Calculated properties

Ru$_{2}$CuNiAl$_{4}$ (P4mm, #99) | HISS+SOC | theoretical E$_{g}$ 0.0 eV
Y$_{3}$Rh$_{2}$NiIn$_{3}$ (P$\bar{6}$2m, #189) | PBEsol | theoretical E$_{g}$ 0.0 eV
Sn$_{3}$Br$_{2}$I$_{4}$ (P$\bar{3}$m1, #164), at a pressure of 2 GPa | r²SCAN0 | theoretical E$_{g}$ 2.8 eV
Ni3Sb2 (Ibam), +1% biaxial strain in the (001) plane | PBEsol | theoretical E$_{g}$ 0.0 eV
Pd$_{3}$AuSn$_{6}$ (R$\bar{3}$m, #166) | vdW-DF-C09 | theoretical E$_{g}$ 0.0 eV
AuSi6F5 (Cmcm) | LC-ωPBE (remark: doubtful) | theoretical E$_{g}$ 4.8 eV
C$_{6}$N$_{4}$ (P2$_{1}$/c, #14), at a pressure of 8 GPa | HSE06+D3 | theoretical E$_{g}$ 2.5 eV
C$_{20}$H$_{16}$Br$_{2}$ (P$\bar{1}$, #2), biaxially strained by -1.5% in the (001) plane | LDA | theoretical E$_{g}$ 3.2 eV